Calculated properties

We ran transition-state theory on rev-vdW-DF2//r²SCAN+rVV10 (no better than guessing on published processes) on the initial uptake of bis(ethylcyclopentadienyl)ruthenium with no inhibitor on clean W(110) vs. SiOCH modelled as methylated a-SiO2 with 2.8 Si-CH3/nm² and 1.4 OH/nm² (p_precursor = 10 Pa) (remark: this method missed its lab check on sticking probabilities; first steps on ideal surfaces, not a film's selectivity; one patch of a glass that a learned potential made; the slab may have a lower form; this approach missed its lab check on selectivity; uptake on SiOCH may be too high; uptake on W(110) may be too high) and found that its base-10 logarithm of the uptake rate on W(110) relative to SiOCH at 250 °C is 17.8 and its base-10 logarithm of the uptake rate on W(110) relative to SiOCH at 350 °C is 15.0.